First-principles data

Task: estimate the DFT (PBEsol) result for tetragonal ZrTiSn (space group #129).
Answer: near-Fermi-level density of states (DOS, window half-width ≈ 0.2 eV) 0.942 states/eV per atom, G_Hill 38.26 GPa, Young's modulus (Voigt–Reuss–Hill average) 103.6 GPa, elastic stiffness c11 131.9 GPa, elastic stiffness c12 118.1 GPa and elastic stiffness c13 89.94 GPa